At the hybrid DFT (HSE06) level, the Nb-vacancy pair (Nb_Hf–Va_O) in monoclinic hafnium oxide shows an association energy ((Nb_Hf-Va_O)[+3] formed from Nb_Hf[+1] + Va_O[+2], isolated defects minus complex) of -0.35 eV, an association energy ((Nb_Hf-Va_O)[+2] formed from Nb_Hf[+1] + Va_O[+1], isolated defects minus complex) of 0.23 eV, an association energy ((Nb_Hf-Va_O)[+1] formed from Nb_Hf[0] + Va_O[+1], isolated defects minus complex) of 0.47 eV, an association energy ((Nb_Hf-Va_O)[0] formed from Nb_Hf[0] + Va_O[0], isolated defects minus complex) of 0.62 eV, an association energy ((Nb_Hf-Va_O)[−1] formed from Nb_Hf[−1] + Va_O[0], isolated defects minus complex) of 0.53 eV and an association energy ((Nb_Hf-Va_O)[−2] formed from Nb_Hf[−1] + Va_O[−1], isolated defects minus complex) of 0.47 eV.